Calculated properties

1. monoclinic Zr6C5 [C2/m], N_C defect (site 1 of 3), 1 in 15: DFT (LDA) (remark: doubtful: it includes the strain energy of another functional's geometry) ΔE_sub -2.92 eV
2. tetragonal MgPt2In [P4/mmm], Ag_Pt defect, 1 in 16: hybrid DFT (HSE06) (remark: doubtful: it includes the strain energy of another functional's geometry) ΔE_sub 1.69 eV